Simulation summary

PBE0-D3(BJ)/SMD//B3LYP-D4 with no outer waters and a literature proton hydration energy gives the aqueous half-reaction [CuF4(H2O)2]⁻ + e⁻ ⇌ [CuF4]²⁻ + 2 H2O (remark: the same calculation in ωB97M-V/SMD missed its lab check; the method's mean absolute error on like measurements is 0.38 V) a standard redox potential (vs. SHE) of 2.06 V.
DLPNO-CCSD(T)/CBS//B3LYP-D4 plus ωB97M-V/SMD solvation with no outer waters gives the aqueous ([Sn(C$_6$H$_4$O$_2$)(OH)$_3$(H$_2$O)]⁻ + 2 H⁺)/([Sn(C$_6$H$_4$O$_2$)(OH)]⁻ + 3 H$_2$O) half-cell (n = 2) (ligand, in any protonation state: catecholate) (remark: the same calculation in ωB97M-V/SMD missed its lab check; the method's mean absolute error on like measurements is 0.29 V) a standard redox potential (vs. SHE) of 0.21 V.
ωB97M-V/SMD//B3LYP-D4 with 12 explicit outer waters predicts that the single-electron reduction of the [WO$_2$F(OH)$_2$(H$_2$O)]⁻ anion to the [WOF(OH)$_4$]²⁻ dianion in aqueous solution (remark: the method's mean absolute error on like measurements is 0.19 V) has a standard redox potential (vs. SHE) of -0.97 V.
r2SCAN-D4/SMD//B3LYP-D4 with 12 explicit outer waters predicts that the aqueous redox couple [SbOF$_3$(OH)$_2$]²⁻/[SbF$_3$(OH)$_2$]²⁻, written as [SbOF$_3$(OH)$_2$]²⁻ + 2 H⁺ + 2 e⁻ ⇌ [SbF$_3$(OH)$_2$]²⁻ + H$_2$O (remark: the method's mean absolute error on like measurements is 0.30 V; a structure keeps a stray imaginary mode) has a standard redox potential (vs. SHE) of 0.46 V.
LC-ωPBE-D3(BJ)/SMD//B3LYP-D4 with no outer waters predicts that the aqueous ([GeF$_3$(OH)$_2$]⁻ + 2 H⁺)/([GeF$_3$]⁻ + 2 H$_2$O) half-cell (n = 2) (remark: the same calculation in ωB97M-V/SMD missed its lab check; the method's mean absolute error on like measurements is 0.44 V) has a standard redox potential (vs. SHE) of -0.14 V.
LC-ωPBE-D3(BJ)/SMD//B3LYP-D4 with no outer waters and a literature proton hydration energy gives the aqueous half-reaction [Te(OH)6] + 2 e⁻ ⇌ [TeO3]²⁻ + 3 H2O (remark: the same calculation in ωB97M-V/SMD missed its lab check; the method's mean absolute error on like measurements is 0.44 V) a standard redox potential (vs. SHE) of 0.11 V.
ωB97M-V/C-PCM//B3LYP-D4 with no outer waters and a literature proton hydration energy predicts that the single-electron reduction of the [MoOF(OH)$_3$(H$_2$O)]⁻ anion to the [MoF(OH)$_5$]²⁻ dianion in aqueous solution (remark: the same calculation in ωB97M-V/SMD missed its lab check) has a standard redox potential (vs. SHE) of -1.36 V.
PBE0-D3(BJ)/SMD//B3LYP-D4 with 12 explicit outer waters predicts that the single-electron reduction of the [Fe(C$_3$H$_4$N$_2$)(H$_2$O)$_5$]³⁺ complex to [Fe(C$_3$H$_4$N$_2$)(H$_2$O)$_5$]²⁺ in water (ligand, in any protonation state: pyrazole) (remark: the method's mean absolute error on like measurements is 0.19 V) has a standard redox potential (vs. SHE) of 0.96 V.
LC-ωPBE-D3(BJ)/SMD//B3LYP-D4 with no outer waters predicts that the reduction half-reaction of [VOF$_2$(OH)(H$_2$O)]⁻ in aqueous solution, [VOF$_2$(OH)(H$_2$O)]⁻ + H$_2$O + H⁺ + e⁻ → [VF$_2$(OH)$_2$(H$_2$O)$_2$]⁻ (remark: the same calculation in ωB97M-V/SMD missed its lab check; the method's mean absolute error on like measurements is 0.44 V) has a standard redox potential (vs. SHE) of 0.07 V.
r2SCAN-D4/SMD//B3LYP-D4 with no outer waters predicts that the reduction half-reaction of [TiOCl$_2$(OH)(H$_2$O)$_2$]⁻ in aqueous solution, [TiOCl$_2$(OH)(H$_2$O)$_2$]⁻ + H⁺ + e⁻ → [TiCl$_2$(OH)$_2$(H$_2$O)$_2$]⁻ (remark: the same calculation in ωB97M-V/SMD missed its lab check; the method's mean absolute error on like measurements is 0.26 V) has a standard redox potential (vs. SHE) of -0.70 V.
ωB97M-V/SMD//B3LYP-D4 with no outer waters and a literature proton hydration energy predicts that the one-electron reduction of aqueous [Cu(C$_2$H$_3$O$_3$)(H$_2$O)$_4$]⁺ to neutral [Cu(C$_2$H$_3$O$_3$)(H$_2$O)] with release of 3 H$_2$O (ligand, in any protonation state: glycolate) (remark: this method missed its lab check; the method's mean absolute error on like measurements is 0.49 V) has a standard redox potential (vs. SHE) of 0.54 V.
ωB97M-V/SMD//B3LYP-D4 with 12 explicit outer waters gives the aqueous half-reaction [Cu(C6H6NO6)(H2O)2]⁻ + e⁻ ⇌ [Cu(C6H6NO6)(H2O)]²⁻ + H2O (ligand, in any protonation state: nitrilotriacetate) (remark: the method's mean absolute error on like measurements is 0.19 V) a standard redox potential (vs. SHE) of -0.34 V.
ωB97M-V/SMD//B3LYP-D4 with 12 explicit outer waters gives the aqueous half-reaction [Ru(NH3)5(H2O)2]⁴⁺ + e⁻ ⇌ [Ru(NH3)5(H2O)]³⁺ + H2O (remark: the method's mean absolute error on like measurements is 0.19 V) a standard redox potential (vs. SHE) of 1.96 V.
DLPNO-CCSD(T)/CBS//B3LYP-D4 plus ωB97M-V/SMD solvation with no outer waters predicts that the aqueous ([As(C$_2$O$_4$)(OH)$_4$]⁻ + 2 H⁺)/([As(C$_2$O$_4$)(OH)$_2$]⁻ + 2 H$_2$O) half-cell (n = 2) (ligand, in any protonation state: oxalate) (remark: the same calculation in ωB97M-V/SMD missed its lab check; the method's mean absolute error on like measurements is 0.29 V) has a standard redox potential (vs. SHE) of 0.70 V.
ωB97M-V/SMD//B3LYP-D4 with 12 explicit outer waters gives the aqueous half-reaction [Cu(C4H5NO4)(H2O)2] + e⁻ ⇌ [Cu(C4H5NO4)(H2O)]⁻ + H2O (ligand, in any protonation state: L-aspartate) (remark: the method's mean absolute error on like measurements is 0.19 V) a standard redox potential (vs. SHE) of -0.09 V.
LC-ωPBE-D3(BJ)/SMD//B3LYP-D4 with no outer waters and a literature proton hydration energy gives the aqueous half-reaction [WO2F2(OH)(H2O)]⁻ + e⁻ ⇌ [WOF2(OH)3]²⁻ (remark: the same calculation in ωB97M-V/SMD missed its lab check; the method's mean absolute error on like measurements is 0.44 V) a standard redox potential (vs. SHE) of -1.08 V.